formula  symmetry  functional  magnetic moment [Bohr magnetons per atom]
Cu5TlSe3  P21/m  PBEsol  0.00
InSbO4 (indium antimonate)  I41md  optB86b-vdW  0.00
Li13MgO10P  P-4  r²SCAN  0.00
perovskite calcium stannate  -  r²SCAN  0.00
Zn2GeS4  I-42m  r²SCAN  0.00
Cu9K2S6  P1  r²SCAN  0.00
GaMgY  P-62m  PBE  0.00
Sc2CdO4  Fd-3m  r²SCAN  0.00
Rh2BaP2  I4/mmm  PBE  0.00
YMgGeCl  P3m1  r²SCAN  0.00
C15 Ru2La  -  LDA  0.00
Au4Sc4Ba  P4/nmm  r²SCAN  0.05
Bi2PdAc  P4/nmm  r²SCAN  0.00
Al3BO6  P-1  r²SCAN  0.00
Al2MgLa2S7  P-421m  r²SCAN  0.00
KSi2H  P3m1  r2SCAN+rVV10  0.00
Pb (lead)  Fm-3m  r²SCAN  0.00
Zr2LiTe3  P63/mmc  r2SCAN+rVV10  0.05
NiTh2  I4/mcm  PBE  0.00
PON (phosphorus oxynitride)  P32  r²SCAN  0.00
PtBe  Pm-3m  r²SCAN  0.00
Pt3ScB  P4mm  r²SCAN  0.00
Ni3La2  P-3m1  PBE  0.00
SnPt2K2  Immm  PBE  0.00